Simulation summary

r2SCAN predicts that an O atom (bonded to 1 Ga and 2 Zn; to 1 Ga and 3 Zn without the defect; 3.55 Å from the defect) at interstitial H (charge +1; as a hydroxyl; nearest metals In at 2.5 Å, Zn at 2.6 Å, Zn at 2.8 Å, Ga at 2.9 Å and Zn at 3.2 Å) in low-density non-crystalline InGaZnO4 (mass density 5.53 g/cm³) (remark: not checked against measurements; a learned potential made the glass; without the cell's charged background, about 0.2 eV higher per unit of positive charge; with the core hole its sign may differ) has an initial-state O 1s binding-energy shift (relative to its element's mean in the defect-free film) of -0.47 eV and an initial-state O 1s binding-energy shift (relative to the same atom without the defect) of 0.00 eV.
r2SCAN gives an O atom (bonded to 2 In and 1 Zn; 3.75 Å from the defect) at an O vacancy (charge 0; the missing O was bonded to 2 In and 2 Zn; nearest metals Zn at 1.6 Å, Zn at 1.9 Å, In at 2.1 Å, In at 2.5 Å and Ga at 3.4 Å) in amorphous In-Ga-Zn oxide (In:Ga:Zn = 2:1:1) (remark: not checked against measurements; a learned potential made the glass; with the core hole its sign may differ) an initial-state O 1s binding-energy shift (relative to its element's mean in the defect-free film) of -0.45 eV and an initial-state O 1s binding-energy shift (relative to the same atom without the defect) of 0.03 eV.
r2SCAN gives an O atom (bonded to 1 In and 2 Ga; 3.37 Å from the defect) at interstitial H (charge -1; as a hydroxyl; nearest metals Zn at 2.5 Å, In at 2.7 Å, Ga at 2.8 Å, In at 2.8 Å and In at 3.0 Å) in In-Ga-Zn oxide (amorphous, 1:3:2 metal atomic ratio) (remark: not checked against measurements; a learned potential made the glass; metals trap two of the electrons, and in HSE06 such forms are almost never as stable as charge +1; includes a lasting rearrangement of the glass; without the cell's charged background, about 0.2 eV higher per unit of positive charge; with the core hole its sign may differ) an initial-state O 1s binding-energy shift (relative to its element's mean in the defect-free film) of -0.04 eV and an initial-state O 1s binding-energy shift (relative to the same atom without the defect) of -0.04 eV.
r2SCAN gives an O atom (bonded to 3 In and 1 Zn; 3.59 Å from the defect) at an O vacancy (charge +2; the missing O was bonded to 2 In and 2 Zn; nearest metals In at 2.0 Å, Zn at 2.3 Å, Zn at 2.3 Å, In at 3.0 Å and Zn at 3.4 Å) in amorphous In-Ga-Zn oxide (In:Ga:Zn = 3:1:1) (remark: not checked against measurements; a learned potential made the glass; includes a lasting rearrangement of the glass; without the cell's charged background, about 0.2 eV higher per unit of positive charge; with the core hole its sign may differ) an initial-state O 1s binding-energy shift (relative to its element's mean in the defect-free film) of 0.09 eV and an initial-state O 1s binding-energy shift (relative to the same atom without the defect) of 0.50 eV.
r2SCAN predicts that an O atom (bonded to 1 In, 1 Ga and 1 Zn; to 1 In and 2 Zn without the defect; 1.80 Å from the defect) at an O vacancy (charge +2; the missing O was bonded to 2 Ga and 1 Zn; nearest metals Ga at 1.8 Å, Zn at 2.0 Å, Ga at 2.7 Å, Zn at 3.0 Å and Zn at 3.5 Å) in In-Ga-Zn oxide (amorphous, 1:3:6 metal atomic ratio) (remark: not checked against measurements; a learned potential made the glass; includes a lasting rearrangement of the glass; without the cell's charged background, about 0.2 eV higher per unit of positive charge; with the core hole its sign may differ) has an initial-state O 1s binding-energy shift (relative to its element's mean in the defect-free film) of -0.10 eV and an initial-state O 1s binding-energy shift (relative to the same atom without the defect) of 0.34 eV.
r2SCAN gives an O atom (bonded to 3 Ga; 3.16 Å from the defect) at an O vacancy holding one H (charge -1; as H on metal; the missing O was bonded to 3 Ga; nearest metals Ga at 1.8 Å, Ga at 1.9 Å, Ga at 2.2 Å, Ga at 3.3 Å and Ga at 3.9 Å) in amorphous In-Ga oxide (In:Ga = 1:5) (remark: not checked against measurements; a learned potential made the glass; metals trap two of the electrons, and in HSE06 such forms are almost never as stable as charge +1; without the cell's charged background, about 0.2 eV higher per unit of positive charge; with the core hole its sign may differ) an initial-state O 1s binding-energy shift (relative to its element's mean in the defect-free film) of -0.30 eV and an initial-state O 1s binding-energy shift (relative to the same atom without the defect) of 0.06 eV.
r2SCAN predicts that an O atom (bonded to 1 Ga and 2 Zn; to 1 In, 1 Ga and 2 Zn without the defect; 3.22 Å from the defect) at an O vacancy (charge 0; the missing O was bonded to 3 In and 1 Zn; nearest metals In at 1.8 Å, Zn at 1.8 Å, In at 2.2 Å, In at 2.9 Å and Zn at 3.7 Å) in In-Ga-Zn oxide (amorphous, 1:1:2 metal atomic ratio) (remark: not checked against measurements; a learned potential made the glass; with the core hole its sign may differ) has an initial-state O 1s binding-energy shift (relative to its element's mean in the defect-free film) of -0.13 eV and an initial-state O 1s binding-energy shift (relative to the same atom without the defect) of -0.40 eV.
r2SCAN gives an O atom (bonded to 3 In; 3.35 Å from the defect) at an O vacancy holding one H (charge -1; as H on metal; the missing O was bonded to 3 In and 1 Ga; nearest metals In at 1.6 Å, In at 1.7 Å, In at 2.5 Å, In at 3.3 Å and In at 3.4 Å) in In-Ga-Zn oxide (amorphous, 4:1:1 metal atomic ratio) (remark: not checked against measurements; a learned potential made the glass; it may ionize in a larger cell; metals trap two of the electrons, and in HSE06 such forms are almost never as stable as charge +1; without the cell's charged background, about 0.2 eV higher per unit of positive charge; with the core hole its sign may differ) an initial-state O 1s binding-energy shift (relative to its element's mean in the defect-free film) of -0.35 eV and an initial-state O 1s binding-energy shift (relative to the same atom without the defect) of -0.06 eV.